With r²SCAN+rVV10, we obtain for In(110)/ScTaO4(11-1) (remark: this method failed a lab check: work of separation) an ideal work of separation (W_sep) of 0.540 J m⁻².
Calculations on the interface of In0.1875Ga0.8125Sb with Al0.8125Ga0.1875As0.125Sb0.875, (001) orientation, at the in-plane lattice constant of GaSb with HSE06 with spin–orbit coupling yield a conduction band offset E_c(Al0.8125Ga0.1875As0.125Sb0.875) − E_c(In0.1875Ga0.8125Sb) of 0.515 eV, a valence band offset E_v(In0.1875Ga0.8125Sb) − E_v(Al0.8125Ga0.1875As0.125Sb0.875) of 0.485 eV, a computed energy gap of In0.1875Ga0.8125Sb of 0.425 eV and a computed energy gap of Al0.8125Ga0.1875As0.125Sb0.875 of 1.43 eV.
With r²SCAN+rVV10, we obtain for NaCl(100)/GeSe(100) an ideal work of separation (W_sep) of 0.246 J m⁻², a shortest film–substrate distance of 3.44 Å and an interfacial dipole of -0.0492 eV.
Calculations on the InAs(110)–Au interface with r2SCAN yield an interfacial energy σ of 0.478 J m⁻².
Calculations on the copper zinc gallium oxide CuZn2GaO4 (Pmn21, orthorhombic) with r2SCAN yield a G-modulus of 35 GPa and a modulus of elasticity of 97 GPa.
Calculations on the LiNbO3(11−20)–Ni(001) interface with r²SCAN+rVV10 yield an equilibrium interface separation d_eq of 1.56 Å.
Calculations on Ni3N(0001) on top of Na2Te(111) with r²SCAN+rVV10 with HSE06 band edges (remark: this method failed a lab check: a barrier's change between two metals on one substrate) yield a Schottky barrier height for electrons of 0.0536 eV and a Schottky barrier height for holes of 2.67 eV.
With HSE06 with r²SCAN's spin-orbit shift, we obtain for the HfS2/PtO2 vdW heterojunction a computed energy gap of PtO2 of 3.43 eV and a computed energy gap of HfS2 of 2.01 eV.
Calculations on the hafnium tantalum carbide HfTaC2 (R-3m, rhombohedral) with r2SCAN yield a heat of formation of -0.93 eV/atom.
With r2SCAN, we obtain for Hf3InC2 MAX phase a ρ of 11.74 g cm⁻³, an energy above the lowest-energy combination of other phases of -9 meV atom⁻¹, a cohesive energy of the solid of 7.05 eV/atom and a density of states at the Fermi level of 0.23 per eV per atom.
With r²SCAN with HSE06 band edges, we obtain for Zr on BeTe(001) (remark: this method failed a lab check: a barrier's change between two contacts on one III–V crystal; this method failed a lab check: a barrier's change between two nitrides or other such compounds on Si or Ge) a Schottky barrier height for electrons of 1.89 eV and a Schottky barrier height for holes of 0.522 eV.
Calculations on GaAs(110)/YScO3(001) with r²SCAN+rVV10 yield an ideal work of separation (W_sep) of 1.45 J m⁻², a shortest film–substrate distance of 1.93 Å and an interfacial dipole of 1.09 eV.